First-principles data

When an interstitial O2 molecule in amorphous InGaZnO4 (cooled at 270 K/ps) (at a site beside a void where it rests at charge 0 as a triplet O2 molecule, with O bonded to no metal, and O bonded to no metal) is calculated with HISS (remark: a learned potential made the glass; not checked against measurements, and a related check on crystals missed; one site in one model; includes a lasting rearrangement of the glass), the effective electron–electron correlation energy U is -0.11 eV.